Q: What does r2SCAN+rVV10 give for Rb2AgBrCl3 (Amm2)?
A: The 4p-projected electron count per Rb site in the occupied bands is 6.0, the DOS-weighted average of E − E_VBM over occupied Rb 4p states is -9.46 eV, the 4d-projected electron count per Ag site in the occupied bands is 9.5, the DOS-weighted average of E − E_VBM over occupied Ag 4d states is -3.70 eV, the 4p-projected electron count per Br site in the occupied bands is 5.5 and the DOS-weighted average of E − E_VBM over occupied Br 4p states is -1.63 eV.

Q: What does r²SCAN give for Hf4InC2Bi (P-6m2, #187)?
A: The N(E_F) including spin-orbit coupling is 0.26 per eV per atom.

Q: What does r²SCAN give for Sc2CrAlC (P4/mmm, #123)?
A: The imaginary part of the interband dielectric function at 0.5 eV is 26, the imaginary part of the interband dielectric function at 0.75 eV is 19, the imaginary part of the interband dielectric function at 1 eV is 28, the imaginary part of the interband dielectric function at 1.25 eV is 33, the imaginary part of the interband dielectric function at 1.5 eV is 23 and the imaginary part of the interband dielectric function at 2 eV is 16.

Task: estimate the r²SCAN result for RuAuAl2 (Cmmm, #65).
Answer: imaginary part of the interband dielectric function at 0.5 eV 32, imaginary part of the interband dielectric function at 0.75 eV 28, imaginary part of the interband dielectric function at 1 eV 18, imaginary part of the interband dielectric function at 1.25 eV 15, imaginary part of the interband dielectric function at 1.5 eV 15 and imaginary part of the interband dielectric function at 2 eV 9.5

Task: estimate the r²SCAN result for La2Ni2Sb (P4/mbm, #127).
Answer: reflectivity for light of wavelength 450 nm 48 %, reflectivity for light of wavelength 550 nm 53 %, reflectivity for light of wavelength 633 nm 53 % and reflectivity for light of wavelength 650 nm 53 %

Q: What does r2SCAN+rVV10 give for C10H18O4S2 (P21/c, #14)?
A: The 3p-projected electron count per S site in the occupied bands is 1.9 and the DOS-weighted average of E − E_VBM over occupied S 3p states is -6.60 eV.

Task: estimate the r2SCAN shifted to the HSE06 gap result for CaLuCuSe2S (Cmcm, #63).
Answer: refractive index n_a at 589 nm 2.83, index of refraction for b-polarized light (589 nm) 2.79 and refractive index along the c axis at 589 nm 2.78

Task: estimate the r2SCAN+U result for Cd2FeGeO4 (P1, #1).
Answer: largest magnetic moment from the spin density integrated over an atomic sphere 3.38 Bohr magnetons

Q: What does r²SCAN give for Ca3PdIn3Si2 (P-62m, #189)?
A: The bulk resistivity times mean free path along the axis where the product is largest is 32.7 ×10⁻¹⁶ Ω m².

Task: estimate the r2SCAN+U result for ZnPu2F8 (C2/m, #12).
Answer: net spin moment 0.00 μB/atom

Q: What does r²SCAN give for YZnSn2 (P4/nmm, #129)?
A: The plasma energy ħω_p is 5.19 eV, the root-mean-square Fermi velocity is 8.01 ×10⁵ m/s, the electrical resistivity times electron MFP is 15.7 ×10⁻¹⁶ Ω m², the minimum unscreened plasma frequency is 3.90 eV, the maximum Drude plasma frequency is 5.72 eV and the ρλ along the most favorable axis is 13.4 ×10⁻¹⁶ Ω m².

Task: estimate the r2SCAN+rVV10 result for ordered Y3AsTe1.5Se0.5 (C2/m, #12).
Answer: N(E_F) including spin-orbit coupling 0.35 per eV per atom